DFT results

With PBEsol+DMFT, we obtain for Co2C [Pnnm] a max. long-lived d moment (PM state) of 0.214 μB, a largest unscreened (instantaneous) d-shell local moment of 1.450 μB and a m*/m_band of 1.517. Calculations on Cu2Al2S3Te [C2] with LDA+SOC yield a theoretical band-gap energy of 1.1 eV. Calculations on LaPdSiN [P4/nmm] with DFT-PBEsol yield an incompressibility of 145 GPa. Calculations on 2H-SiC [P63mc] with DFT-r2SCAN yield a lowest q = 0 optical phonon frequency ν_opt (minus sign if imaginary) of 271.4 1/cm, an average lattice thermal conductivity at 300 K of 470.9 W m⁻¹ K⁻¹, a lattice thermal conductivity κ_⊥ (normal to c) at 300 K of 492.6 W m⁻¹ K⁻¹, a lattice thermal conductivity parallel to c (300 K) of 427.4 W m⁻¹ K⁻¹ and a lattice thermal conductivity (κ_xx + κ_yy + κ_zz)/3 at 300 K with one isotope per element of 531.9 W m⁻¹ K⁻¹. In experiments on SiC (4H, P63mc), the thermal conductivity is 345 W/(m K) (single crystal, along c, 300 K, semi-insulating). In experiments on SiC (6H, P63mc), the thermal conductivity is 4.9 W/(cm K) (293 K, doping 1e17 cm-3). In experiments on SiC (α, P63mc), the thermal conductivity is 510 W/(m K) (single crystal, in the basal plane, 295 K). With DFT-r2SCAN, we obtain for RePt2 [Cmcm] a lowest q = 0 optical phonon frequency ν_opt (minus sign if imaginary) of 96.87 1/cm. With PBEsol+DMFT, we obtain for YCoSi [P4/nmm] a max. long-lived d moment (PM state) of 0.207 μB, a largest unscreened (instantaneous) d-shell local moment of 1.395 μB and a m*/m_band of 1.150. Calculations on BaTiF6 [R-3m] (under uniaxial strain of +1.2% in the [11-20] direction) with DFT-r2SCAN yield an ε_s of 11. Calculations on Al4C2SSe [I-4] ([100]–[001] shear strain: +5.4%) with DD-PBE0 yield a theoretical smallest direct gap of 2.228 eV. Calculations on Cd3STe2 [Imm2] (ε_biax = -2% in the (001) plane) with DFT-HSE06 yield a theoretical band-gap energy of 1.3 eV. Calculations on SrMg2Zr3N6 [C2/m] with DFT-PBEsol yield an incompressibility of 174 GPa. With rev-vdW-DF2, we obtain for Ag2LiGaF6 [Fm-3m] a formation energy from the elements of -2.1 eV/atom. With DFT-PBEsol, we obtain for CsMgRhCl6 [P312] a cell volume per atom of 29 Å³/atom. Calculations on HfZr2VN4 [I4/mmm] with PET-OMat-S (machine-learned potential) (remark: not the ground state) yield a lowest q = 0 optical phonon frequency ν_opt (minus sign if imaginary) of -92.05 1/cm. With DFT-HSE06, we obtain for Y2Ni2Si [Immm] (on the lattice of Sc2Ni2Si) a DOS near E_F (about ±0.2 eV) of 0.354 states/eV per atom. With DFT-HSE06, we obtain for CrB-type VB [Cmcm] (remark: doubtful: it includes the strain energy of another functional's geometry) a formation energy from the elements of -1.0 eV/atom. Experimentally, it has a formation enthalpy of -138.49 kJ/mol (298 K). Calculations on SnGe4SiN8 [R3m] with PET-OMat-S (machine-learned potential) yield an elastic constant C44 of 140.7 GPa, a polycrystalline Poisson's ratio ν (Hill average) of 0.204, a Vickers hardness (empirical model) of 23.21 GPa, a longitudinal wave velocity of the polycrystalline aggregate of 8.155 km/s, a polycrystalline transverse sound velocity of 4.972 km/s and a Debye temperature Θ_D from the average sound velocity of 747.0 K.